Computed values

DFT-PBEsol gives Sc4SbP2S (Cmmm) a K$_{0}$ of 96 GPa. PET-OMat-S (machine-learned potential) predicts that Co1 Fe1 Pd4 (P4/mmm) has a K$_{0}$ of 139 GPa. DFT-PBEsol predicts that Co1 Rh4 (R$\bar{3}$m) has a K$_{0}$ of 278 GPa. PET-MAD-S 1.6 (machine-learned potential) gives RbTlIn2I4 (P2/m) a K$_{0}$ of 14 GPa. PET-MAD-S 1.6 (machine-learned potential) gives Cu1 Sc5 Se8 (F$\bar{4}$3m) a K$_{0}$ of 63 GPa. DFT-PBEsol predicts that Nb5Ge (Cmmm) has a K$_{0}$ of 183 GPa. DFT-PBEsol gives HfTaGe (I4/mmm) a K$_{0}$ of 169 GPa. MACE-MPA-0+D3(BJ) (machine-learned potential) predicts that Cl1 H2 Hg1 N1 (Pmma) has a K$_{0}$ of 36 GPa. PET-MAD-S 1.6 (machine-learned potential) predicts that Pt3Pd2Ga (C2/m) has a K$_{0}$ of 189 GPa. MACE-MPA-0 (machine-learned potential) predicts that Co4 Ge4 Nb3 (Immm) has a K$_{0}$ of 214 GPa. Experimentally, Hg1 Se1 (F-43m) has a bulk modulus of 48.3 GPa. Stillinger-Weber (force field) predicts that Hg1 Se1 (Cmc2$_{1}$) has a K$_{0}$ of 52 GPa. DFT-HSE06 predicts that VZnHgGa (Pmmm) has a K$_{0}$ of 121 GPa. DFT-PBEsol gives Mg1 O6 Ta1 V1 (Cm) a K$_{0}$ of 113 GPa. DFT-PBEsol predicts that Ba3Sr2Pt (Immm) has a K$_{0}$ of 14 GPa. PET-MAD-S 1.6 (machine-learned potential) gives S1 Se1 Te2 Zn4 (I$\bar{4}$2m) a K$_{0}$ of 55 GPa. PET-OMAD-S (machine-learned potential) gives Cu8 Hg1 Mg1 P4 (C2/m) a K$_{0}$ of 76 GPa. GFN1-xTB (tight binding) predicts that PbBi2Te3Se (Pm) has a K$_{0}$ of 63 GPa. DFT-PBEsol predicts that Al2 Ga1 Hf3 Ni1 Pd2 (Amm2) has a K$_{0}$ of 157 GPa. DFT-PBEsol predicts that Po1 Te3 Y4 (Pm$\bar{3}$m) has a K$_{0}$ of 66 GPa. DFT-HSE06 predicts that Al2 Ru5 Ta2 Ti1 (P4/mmm) has a K$_{0}$ of 245 GPa. PET-OMat-S (machine-learned potential) predicts that Mg1 Rh2 W1 (P4/mmm) has a K$_{0}$ of 166 GPa. DFT-PBEsol gives Fe10 Si1 (C2/m) a K$_{0}$ of 220 GPa. DFT-PBEsol gives As4 Be1 Cd1 Sn2 (I$\bar{4}$) a K$_{0}$ of 60 GPa. PET-MAD-S 1.6 (machine-learned potential) predicts that K1 Se2 Tl1 (I4/mcm) has a K$_{0}$ of 21 GPa.